compound, symmetry, system, method, remark, result
TaN (tantalum mononitride), P6₃/mmc, -, AM05, -, density of states N(E) averaged over approximately E_F ± 0.2 eV 0.250 states/eV per atom
Ni2In-type GaPtMn, -, -, AM05, -, density of states N(E) averaged over approximately E_F ± 0.2 eV 0.629 states/eV per atom; spin polarization ratio near the Fermi energy -32.83 %; largest local magnetic moment (spin contribution) 3.562 Bohr magnetons
NiCoPt₂, P2/m, -, GGA-PBEsol, -, density of states N(E) averaged over approximately E_F ± 0.2 eV 1.250 states/eV per atom; avg. Fermi velocity v_F 2.983 10⁵ m/s; spin polarization ratio near the Fermi energy -67.18 %; largest local magnetic moment (spin contribution) 1.881 Bohr magnetons
RuBiO₃, R3c, -, RPBE, -, density of states N(E) averaged over approximately E_F ± 0.2 eV 0.606 states/eV per atom
NbVO₄, Cmmm, ε_biax = +0.5% in the (100) plane, GGA-PBE, -, density of states N(E) averaged over approximately E_F ± 0.2 eV 0.570 states/eV per atom; spin polarization ratio near the Fermi energy 85.83 %; largest local magnetic moment (spin contribution) 1.620 Bohr magnetons; strain energy 0.668 meV per atom; average in-plane stress (σ_xx + σ_yy)/2 (tensile > 0) 2.236 GPa
MoVS₂Se₂, P6̄m2, -, GGA-PBE, -, density of states N(E) averaged over approximately E_F ± 0.2 eV 0.230 states/eV per atom; spin polarization ratio near the Fermi energy -7.64 %; largest local magnetic moment (spin contribution) 0.769 Bohr magnetons
RuTiPb₂O₆, P4/mmm, -, GGA-PBEsol, -, density of states N(E) averaged over approximately E_F ± 0.2 eV 0.369 states/eV per atom
Zr2FeCu3, R-3m, -, optB86b-vdW, doubtful, density of states N(E) averaged over approximately E_F ± 0.2 eV 0.932 states/eV per atom
K2TaBiO6, P4/mmm, -, GGA-PBE, doubtful, density of states N(E) averaged over approximately E_F ± 0.2 eV 0.207 states/eV per atom
GaIn₂BaNaP₄, P4̄2m, under uniaxial strain of -4.5% in the [001] direction, PBEsol+D3(BJ), doubtful, density of states N(E) averaged over approximately E_F ± 0.2 eV 0.055 states/eV per atom
IrLaBa₂O₆, R3̄, ε_biax = -1.2% in the (0001) plane, rSCAN, -, density of states N(E) averaged over approximately E_F ± 0.2 eV 0.356 states/eV per atom; spin polarization ratio near the Fermi energy -100 %; largest local magnetic moment (spin contribution) 1.199 Bohr magnetons
Ni₃FeB₂, Fmm2, under uniaxial strain of +1% in the [010] direction, GGA-PBEsol, not the ground state, density of states N(E) averaged over approximately E_F ± 0.2 eV 0.795 states/eV per atom; spin polarization ratio near the Fermi energy -26.93 %; largest local magnetic moment (spin contribution) 1.707 Bohr magnetons; strain energy 0.862 meV per atom; uniaxial stress (tension positive) 3.197 GPa
ReO3, P6322, -3% biaxial strain in the (0001) plane, RPBE, -, density of states N(E) averaged over approximately E_F ± 0.2 eV 0.243 states/eV per atom; strain energy 20.54 meV per atom; average in-plane stress (σ_xx + σ_yy)/2 (tensile > 0) -8.847 GPa
Al₃Pt₂, P3̄m1, external pressure of 16 GPa, DFT-LDA, -, density of states N(E) averaged over approximately E_F ± 0.2 eV 0.160 states/eV per atom
Si₂CGe, R3m, -, GGA-PBE, -, density of states N(E) averaged over approximately E_F ± 0.2 eV 0.127 states/eV per atom
BAlAsSb, Pmm2, under uniaxial strain of +1.5% in the [010] direction, SCAN, -, density of states N(E) averaged over approximately E_F ± 0.2 eV 0.040 states/eV per atom
ZrCd3, I4/mmm, -, GGA-PBEsol, -, density of states N(E) averaged over approximately E_F ± 0.2 eV 0.453 states/eV per atom
Nb2Mo4IrPt, Pm, "+1.6% uniaxial strain along [010], other dimensions held", GGA-PBEsol, -, density of states N(E) averaged over approximately E_F ± 0.2 eV 1.138 states/eV per atom
ordered Hf₀.₂₅Ti₀.₇₅Si, Pmmm, -, GGA-PBE, -, density of states N(E) averaged over approximately E_F ± 0.2 eV 0.530 states/eV per atom
SnIn₃Cu₂, Amm2, external pressure of 1.5 GPa, GGA-PBEsol, -, density of states N(E) averaged over approximately E_F ± 0.2 eV 0.368 states/eV per atom
W₂TaN₃, P6̄m2, "biaxially strained by +2% in the (0001) plane, cell otherwise fixed", DFT-LDA, -, density of states N(E) averaged over approximately E_F ± 0.2 eV 0.423 states/eV per atom; strain energy 21.14 meV per atom; average in-plane stress (σ_xx + σ_yy)/2 (tensile > 0) 16.35 GPa
Pt₆GeSi₂, P6̄, -, GGA-PBE, -, density of states N(E) averaged over approximately E_F ± 0.2 eV 0.203 states/eV per atom
ordered PtGe₀.₅Si₀.₅, Pmc2₁, ε_biax = +0.75% in the (001) plane, GGA-PBEsol, -, density of states N(E) averaged over approximately E_F ± 0.2 eV 0.256 states/eV per atom
FeIrPt2, Fm-3m, -, GGA-PBE, -, density of states N(E) averaged over approximately E_F ± 0.2 eV 1.225 states/eV per atom; avg. Fermi velocity v_F 2.939 10⁵ m/s; spin polarization ratio near the Fermi energy -6.82 %; largest local magnetic moment (spin contribution) 3.095 Bohr magnetons